Formula  Symmetry  Method  N(E) within ~0.4 eV of EF [states/eV per atom]  Spin polarisation near the Fermi level [%]  max. atomic spin moment ms [μ_B]  ΔE vs. P21/c order [meV per atom]
O4TaTi  P2/c, #13  DFT (r2SCAN)  0.286  93.57  0.813  -5.340